## TaNb4N5 (P-6m2, hexagonal), neutral Nb_Ta, 40 atoms/cell
PBEsol results
average outward displacement of the defect's nearest neighbors: 0.011 Å
maximum atomic displacement in the host lattice: 0.012 Å

## CuGaTe2 (R3m, rhombohedral), Pd_Cu, 1 in every 7 substituted
PBEsol results
substitution energy: -0.1 eV